WMoO6 (space group Pm), -2% biaxial strain in the (001) plane / DFT-LDA / calculated band gap: 0.87 eV
CaTiO3 (space group Pm-3m), on the lattice of PbTiO3 / r2SCAN meta-GGA (remark: doubtful) / hole mass (harmonic mean over directions): 1.209 m_e
Zr$_{3}$STe$_{5}$ (space group P3m1, #156), -3% biaxial strain in the (0001) plane, other dimensions held / PBE+D3(BJ) / density of states within about 0.2 eV of the Fermi level: 0.372 states/eV per atom / energy relative to the unstrained cell: 15.74 meV/atom / mean in-plane stress, positive in tension: -3.358 GPa
Fe$_{2}$PCl, two-dimensional crystal / LDA (VWN) / density of states within about 0.2 eV of the Fermi level: 0.830 states/eV per atom / spin polarisation near the Fermi level: -21.12 % / largest spin moment on one atom: 1.967 μB